DFT results

| compound | system | theory | remark | initial-state In 1s core-level binding energy shift relative to the In average in the defect-free film [eV] | initial-state In 1s core-level binding energy shift relative to the same atom in the defect-free structure [eV] |
|---|---|---|---|---|---|
| non-crystalline In–Ga–Zn oxide with [In]:[Ga]:[Zn] = 4:1:1 | In atom (neighbours O at 2.16, 2.20, 2.20, 2.31 and 2.44 Å; H at 1.86 Å; nearest metal In at 3.09 Å; 1.86 Å from the defect) at interstitial H (charge -1; as H on metal; nearest metals In at 1.9 Å, In at 2.2 Å, In at 2.5 Å, In at 2.6 Å and Zn at 3.2 Å) | r²SCAN | not checked against measurements; a learned potential made the glass; usually not the lowest form at this charge; includes a lasting rearrangement of the glass; without the cell's charged background, about 0.2 eV higher per unit of positive charge; with the core hole its sign may differ | 0.36 | 0.18 |
| a-InGaZnO4 (cooling rate 270 K/ps) | In atom (bonded to 5 O; to 4 O without the defect; 2.50 Å from the defect) at an O vacancy holding two H (charge +2; as one H on metal and a hydroxyl; the missing O was bonded to 2 In and 2 Ga; nearest metals Ga at 1.8 Å, In at 2.0 Å, Ga at 2.4 Å, In at 2.6 Å and In at 3.7 Å) | r²SCAN | not checked against measurements; a learned potential made the glass; without the cell's charged background, about 0.2 eV higher per unit of positive charge; with the core hole its sign may differ | 0.55 | 0.49 |
| amorphous indium-zinc oxide (1:1 In:Zn) | In atom (bonded to 5 O; 2.13 Å from the defect) at an O vacancy (charge +2; the missing O was bonded to 3 In and 1 Zn; nearest metals In at 2.1 Å, Zn at 2.5 Å, In at 2.6 Å, In at 2.6 Å and In at 3.5 Å) | r²SCAN | not checked against measurements; a learned potential made the glass; includes a lasting rearrangement of the glass; without the cell's charged background, about 0.2 eV higher per unit of positive charge; with the core hole its sign may differ | -0.60 | -0.46 |
| amorphous indium-gallium oxide (3:1 In:Ga) | In atom (bonded to 6 O; to 5 O without the defect; 3.69 Å from the defect) at interstitial H (charge +1; as a hydroxyl; nearest metals In at 2.6 Å, In at 2.6 Å, Ga at 2.8 Å, In at 2.8 Å and In at 3.2 Å) | r²SCAN | not checked against measurements; a learned potential made the glass; includes a lasting rearrangement of the glass; without the cell's charged background, about 0.2 eV higher per unit of positive charge; with the core hole its sign may differ | 0.07 | 0.02 |
| non-crystalline In–Ga–Zn oxide with [In]:[Ga]:[Zn] = 1:1:2 | In atom (bonded to 5 O; 3.79 Å from the defect) at an O vacancy holding one H (charge +1; as H on metal; the missing O was bonded to 1 Ga and 2 Zn; nearest metals Zn at 1.7 Å, Zn at 1.8 Å, Ga at 2.6 Å, Zn at 3.1 Å and Ga at 3.2 Å) | r²SCAN | not checked against measurements; a learned potential made the glass; without the cell's charged background, about 0.2 eV higher per unit of positive charge; with the core hole its sign may differ | 0.00 | 0.05 |
| amorphous indium-gallium oxide (1:1 In:Ga) | In atom (bonded to 5 O; 3.42 Å from the defect) at an O vacancy (charge +2; the missing O was bonded to 1 In and 2 Ga; nearest metals Ga at 1.9 Å, In at 2.5 Å, Ga at 2.7 Å, In at 3.4 Å and Ga at 3.5 Å) | r²SCAN | not checked against measurements; a learned potential made the glass; includes a lasting rearrangement of the glass; without the cell's charged background, about 0.2 eV higher per unit of positive charge; with the core hole its sign may differ | 0.44 | 0.01 |
| non-crystalline In–Ga–Zn oxide with [In]:[Ga]:[Zn] = 5:1:3 | In atom (bonded to 6 O; 3.76 Å from the defect) at interstitial H (charge -1; as H on metal; nearest metals Zn at 1.7 Å, Zn at 1.8 Å, Zn at 1.9 Å, In at 3.3 Å and In at 3.3 Å) | r²SCAN | not checked against measurements; a learned potential made the glass; usually not the lowest form at this charge; without the cell's charged background, about 0.2 eV higher per unit of positive charge; with the core hole its sign may differ | 0.10 | -0.26 |
| amorphous In2O3 | In atom (bonded to 7 O; 3.59 Å from the defect) at an O vacancy (charge 0; the missing O was bonded to 3 In; nearest metals In at 1.5 Å, In at 1.8 Å, In at 3.0 Å, In at 3.6 Å and In at 3.7 Å) | r²SCAN | not checked against measurements; a learned potential made the glass; with the core hole its sign may differ | -0.04 | -0.05 |
| non-crystalline In–Ga–Zn oxide with [In]:[Ga]:[Zn] = 3:1:1 | In atom (bonded to 5 O; to 6 O without the defect; 3.55 Å from the defect) at an O vacancy holding two H (charge +2; as one H on metal and a hydroxyl; the missing O was bonded to 1 In and 3 Zn; nearest metals In at 2.0 Å, Zn at 2.1 Å, Zn at 2.3 Å, Zn at 2.8 Å and Zn at 3.1 Å) | r²SCAN | not checked against measurements; a learned potential made the glass; without the cell's charged background, about 0.2 eV higher per unit of positive charge; with the core hole its sign may differ | -0.04 | 0.38 |
| amorphous In-Zn oxide (In:Zn = 5:1) | In atom (bonded to 5 O; 2.15 Å from the defect) at an O vacancy (charge +2; the missing O was bonded to 4 In; nearest metals In at 2.1 Å, In at 2.2 Å, In at 2.3 Å, In at 2.3 Å and In at 3.4 Å) | r²SCAN | not checked against measurements; a learned potential made the glass; includes a lasting rearrangement of the glass; without the cell's charged background, about 0.2 eV higher per unit of positive charge; with the core hole its sign may differ | 0.22 | 0.16 |
| non-crystalline In–Ga–Zn oxide with [In]:[Ga]:[Zn] = 2:1:1 | In atom (bonded to 5 O; 3.02 Å from the defect) at interstitial H (charge +1; as a hydroxyl; nearest metals Ga at 2.5 Å, Zn at 2.6 Å, In at 2.7 Å, Zn at 2.8 Å and In at 3.0 Å) | r²SCAN | not checked against measurements; a learned potential made the glass; includes a lasting rearrangement of the glass; without the cell's charged background, about 0.2 eV higher per unit of positive charge; with the core hole its sign may differ | 0.16 | 0.42 |
| non-crystalline In–Ga–Zn oxide with [In]:[Ga]:[Zn] = 1:1:4 | In atom (bonded to 5 O; 2.92 Å from the defect) at interstitial H (charge +1; as a hydroxyl; nearest metals Zn at 2.5 Å, In at 2.6 Å, Ga at 2.7 Å, In at 2.8 Å and Zn at 2.9 Å) | r²SCAN | not checked against measurements; a learned potential made the glass; without the cell's charged background, about 0.2 eV higher per unit of positive charge; with the core hole its sign may differ | 0.37 | 0.01 |